Crystal & Space group & System & Theory & Result \\
\hline
orthorhombic Y$_2$Au$_3$Si & Pmm2 & +1.5% biaxial strain in the (100) plane & DFT-PBEsol & volume 20 Å^3/atom \\
CoAu4Cu5 & P3m1 & - & PET-OMat-S (machine-learned potential) & formation energy per atom 0.1 eV atom⁻¹ \\
C6H6N2O2 & Pna21 & at 4 GPa & HSE06+D3 & theoretical E$_g$^dir 3.833 eV \\
hexagonal Cs$_4$Na$_2$SbP & P$\bar{6}$m2 & - & PET-MAD-S 1.6 (machine-learned potential) & stiffness matrix element C44 10.03 GPa; Poisson's ratio ν$_H$ in the Hill approximation 0.249; v$_L$ (polycrystal) 2.501 km s⁻¹; isotropic aggregate V$_S$ 1.446 km s⁻¹; Debye temperature Θ$_D$ from the average sound velocity 137.2 K \\
Y3Co7Ni2 & R-3m & - & DFT-PBEsol & unit-cell edge length a 4.859 angstrom; c 24.30 angstrom; crystallographic density D$_x$ 7.986 g cm⁻³; mean nearest-neighbour (NN) spacing 2.524 angstrom \\
Cu4NiAl5 & P4/mmm & - & DFT-HSE06 & volume 13 Å^3/atom \\
InSnCu2 & P-3m1 & P-3m1 order with 25% unlike pairs & DFT-PBEsol & volume 18 Å^3/atom \\
tetragonal BaMgPF & P4/nmm & - & rev-vdW-DF2 & volume 22 Å^3/atom \\